First-principles data

We ran WC on ZrSi<sub>2</sub>O<sub>6</sub> (space group #5) and found that its calculated minimum direct energy gap is 5.508 eV.

When rutile GeO2 (space group P42/mnm) (+3.38% shear strain between [110] and [001]) is calculated with LDA, the calculated minimum direct energy gap is 1.313 eV. When unstrained GeO2 (rutile, P42/mnm) is measured, the band gap is 4.68 eV.

We ran GW (G0W0@PBE) on tetragonal ZrO<sub>2</sub> (sheared by +1.5% between the [001] and [100] axes) and found that its calculated minimum direct energy gap is 5.584 eV. Experiment gives ZrO2 (tetragonal, P42/nmc) a smallest direct gap of 5.87 eV (film, nanostructure, 5 nm layers in Al2O3 nanolaminate, Al2O3 absorption subtracted, optical transmission and reflection).

We ran PW91 on ZrSSe (space group P3m1) and found that its calculated minimum direct energy gap is 1.198 eV.

When ordered Hg<sub>0.5</sub>Zn<sub>0.5</sub>S (space group #8) (ε_[010] = -1.5%, uniaxial) is calculated with HSE06@PBE, the calculated minimum direct energy gap is 1.413 eV.

We ran HSE06@PBE on Ge3Si3N8 (space group P-6) (-2% biaxial strain in the (0001) plane) and found that its calculated minimum direct energy gap is 5.026 eV.

When SrMnBi<sub>2</sub> (space group #119) (uniaxial ε_[110] = +2.25%, ε<sub>⊥</sub> = 0) is calculated with B3LYP (remark: doubtful: the step to a band edge, which was taken from another method's bands, may not hold here), the calculated minimum direct energy gap is 1.041 eV.

When TiSiO<sub>4</sub> (space group #65) ((010) plane strained biaxially by +0.8%) is calculated with GW (G0W0@PBE), the calculated minimum direct energy gap is 2.768 eV.

We ran PBE on CaSc<sub>2</sub>Si<sub>2</sub>O<sub>8</sub> (space group #165) (lattice fixed to that of CaGa<sub>2</sub>Si<sub>2</sub>O<sub>8</sub>) and found that its calculated minimum direct energy gap is 4.990 eV.

When LaBiAl2O6 (space group R3) is calculated with PBEsol0, the calculated minimum direct energy gap is 5.151 eV.

We ran GW (G0W0@PBE) on ZrSiO<sub>4</sub> (space group #216) (pressure: 1.5 GPa) and found that its calculated minimum direct energy gap is 7.038 eV.

We ran PBE on GaBP2 (space group R3m) (+0.5% uniaxial strain along [0001]) and found that its calculated minimum direct energy gap is 1.267 eV.

We ran WC on ScNO4 (space group I41/amd) and found that its calculated minimum direct energy gap is 3.396 eV.

We ran HSE06 on ordered Sn<sub>0.5</sub>Ge<sub>0.25</sub>Si<sub>0.25</sub> (space group #156) and found that its calculated minimum direct energy gap is 0.309 eV.

We ran PBE+D3 on GeSi<sub>2</sub>O<sub>6</sub> (space group #5) ((001) plane strained biaxially by -4.5%) and found that its calculated minimum direct energy gap is 4.955 eV.

When HfSnO<sub>4</sub> (space group #65) (ε_[001] = +1%, uniaxial) is calculated with PBEsol, the calculated minimum direct energy gap is 2.033 eV.

We ran LDA on NaLi<sub>2</sub>CuTiSe<sub>4</sub> (space group #111) (pressure: 2 GPa) and found that its calculated minimum direct energy gap is 1.853 eV.

When LaScAl<sub>2</sub>O<sub>6</sub> (space group #44) is calculated with GW (G0W0@PBE), the calculated minimum direct energy gap is 6.034 eV.

We ran LDA on ordered Sn<sub>0.125</sub>Si<sub>0.875</sub>C (space group #8) (uniaxial ε_[001] = -4.5%, ε<sub>⊥</sub> = 0) and found that its calculated minimum direct energy gap is 1.511 eV.

When AlSbO<sub>4</sub> (space group #113) is calculated with HSE06@PBE, the calculated minimum direct energy gap is 4.182 eV.

We ran HSE06 on GaY<sub>2</sub>N<sub>3</sub> (space group #156) and found that its calculated minimum direct energy gap is 2.356 eV.

When Li2TaNbO6 (space group R3) (+3.6% uniaxial strain along [0001], other dimensions held) is calculated with HSE06@PBE, the calculated minimum direct energy gap is 5.408 eV.

We ran SCAN on SnSiO4 (space group P21/c) and found that its calculated minimum direct energy gap is 2.726 eV.

When ZnSnO2 (space group P4/nmm) is calculated with LDA, the calculated minimum direct energy gap is 1.405 eV.